First-principles data

Q: What does optB86b-vdW give for the (1 0 0) surface plane of CaIrPtSi₂ (P4/nmm) (6.1-Å-thick slab)?
A: The theoretical energy band gap is 0.00 eV.

Q: What does r2SCAN meta-GGA give for Mg₄RhAu₂Ag (R3̄m)?
A: The a-axis lattice constant is 4.543 Å and the length of lattice vector c is 22.49 Å.

Task: estimate the HSE06 hybrid DFT result for Cu₂HgSnS₃Te (Cm).
Answer: density of states within about 0.4 eV of the Fermi energy 0.016 states/eV per atom

Q: What does DFT (PBEsol) give for a magnesium-on-silicon substitution (Mg_Si) in hafnon (hafnium orthosilicate) (1 of 6 replaced)?
A: The theoretical max. energy gap near E_F is 4.971 eV and the theoretical energy separation between the highest filled and lowest empty states is 0.000 eV.
When undoped HfSiO4 (amorphous) is measured, the band gap is 6.0 eV.

Q: What does DFT (PBEsol) give for the (1 0 0) surface plane of TiTaNb (I4mm) (6.5-Å-thick slab) (remark: doubtful: the cells may differ in a second way, such as a distortion that only some of them made, so their differences needn't come from the stated change)?
A: The surface energy is 2.32 J/m².

Q: What does r2SCAN+D3(BJ)-ATM give for a phosphorus-on-selenium substitution (P_Se) (site 4 of 6) in Cu₃GaAl₂Se₆ (C2) (1 of 12 replaced)?
A: The substitution energy E_sub is 1.11 eV.

Task: estimate the HSE06 hybrid DFT result for Ca2Sn2TeSeO12 (C2) (remark: doubtful: it includes the strain energy of another functional's geometry).
Answer: energy relative to the composition-weighted average of CaSnTeO₆ and CaSnSeO₆ in their P312 forms 2.255 meV per atom

Task: estimate the DFT-LDA result for the (1 1 0) surface plane of Co₃Zn (P4/mmm) (8.9-Å-thick slab).
Answer: net magnetic moment μ 1.13 μB/atom